Computed values

Compound & Space group & System & Method & Remark & Result \\
\hline
GeSb₄STe₆ & P-3m1 & Bi_{Sb} (next to 6 Te), substitution level 1/12 & r2SCANh & doubtful & calculated widest gap near the Fermi level 0.519 eV; calculated gap between filled and empty levels 0.519 eV \\
Mg7Au & Fm-3m & neutral Au-on-Mg antisite (next to 2 Au and 10 Mg), 64-atom cell & r2SCAN & - & mean outward shift of the defect site's first shell of neighbours -0.065 Å; largest shift of a host atom 0.258 Å \\
Ga₄In₃AlP₆Sb₂ & Pm & - & r2SCAN & - & volume 24.4 Å³ per atom \\
LaCaSi₂(001) & Cmcm & t_film = 16.4 Å & BLYP & - & work function 3.03 eV \\
Ca2Pd2Bi & C2/c & (010) surface, 11.3 Å film & HSE06 & - & work function 3.55 eV \\
AlPtCa(100) & Pnma & t_film = 7.1 Å & r2SCAN+D3(BJ)-ATM+SOC & - & density of states within about 0.2 eV of the Fermi level 0.654 states/eV per atom \\
Pb₄S₃Se & Cmmm & Se_{S}× (site 2 of 2), 32-atom simulation cell & DSH & - & calculated widest gap near the Fermi level 0.581 eV; calculated gap between filled and empty levels 0.581 eV \\
Al₅Co & I4/mcm & - & optB86b-vdW & - & density of states within about 0.4 eV of the Fermi level 0.329 states/eV per atom \\